Calculated properties

[HSE06 on r2SCAN geometries] SiC (#186), B_Si at an a-type edge threading dislocation, 4H polytype, Burgers vector 1/3⟨11-20⟩, line along [0001], glide plane (1-100), lowest core structure found, one defect per 10.1 Å of line (remark: the same calculation in r2SCAN missed its lab check in Si; the core shifts or is rebuilt, so it depends on the defects' spacing; may not be converged with the cell's size; a better reconstructed core would probably bind less): binding energy to the dislocation (positive = attractive) at a Fermi level 0.97 eV above the VBM = 2.78 eV, binding energy to the dislocation (positive = attractive) at a Fermi level 1.89 eV above the VBM = 2.39 eV
[HSE06 on r2SCAN geometries] Si (Fd-3m), interstitial N at the Frank partial of vacancy type, Burgers vector 1/3⟨111⟩, line along ⟨110⟩, fault plane (111), core structure: 5/7 ring, with every atom fourfold, one defect per 15.4 Å of line (remark: the same calculation in r2SCAN missed its lab check): binding energy to the dislocation (positive = attractive) at a Fermi level 0.17 eV above the VBM = 2.37 eV, binding energy to the dislocation (positive = attractive) at a Fermi level 0.92 eV above the VBM = 2.56 eV